First-principles data

* rock-salt ScN, (110) surface, 4.7 Å film: revPBE density of electronic states g(E) within roughly 0.2 eV on either side of the Fermi level 0.284 states/eV per atom
* omega-Zr: PBEsol+SOC density of electronic states g(E) within roughly 0.2 eV on either side of the Fermi level 1.018 states/eV per atom, avg. Fermi velocity v$_F$ 3.213 10⁵ m/s
* MnP-type WP in Pnma, (001) surface, 12.5 Å film: vdW-DF-cx density of electronic states g(E) within roughly 0.2 eV on either side of the Fermi level 0.541 states/eV per atom
* Li$_3$Mg$_2$ in C2/m: r²SCAN density of electronic states g(E) within roughly 0.2 eV on either side of the Fermi level 0.402 states/eV per atom
* NaAlSi, (100) film, about 8 Å thick, with Sn for the outermost Al: r²SCAN density of electronic states g(E) within roughly 0.2 eV on either side of the Fermi level 0.148 states/eV per atom
* GaSe in P6$_3$/mmc: r²SCAN density of electronic states g(E) within roughly 0.2 eV on either side of the Fermi level 0.284 states/eV per atom
* hcp Cu, (0001) surface, 10.3 Å film: LDA density of electronic states g(E) within roughly 0.2 eV on either side of the Fermi level 0.296 states/eV per atom
* hcp Zn in P6$_3$/mmc, (0001) surface, 11.6 Å film: PBE density of electronic states g(E) within roughly 0.2 eV on either side of the Fermi level 0.189 states/eV per atom